First-principles data

## a-InGaZnO4 (low density, 5.53 g/cc), O atom (bonded to 4 In; 3.49 Å from the defect) at interstitial H (charge +1; as a hydroxyl; nearest metals In at 2.6 Å, In at 2.6 Å, In at 2.7 Å, Ga at 2.8 Å and Ga at 2.8 Å)
LAK on r2SCAN geometries results
remark: such values missed their lab check; a learned potential made the glass; includes a lasting rearrangement of the glass
quadrupole coupling C_Q of ¹⁷O: 3.02 MHz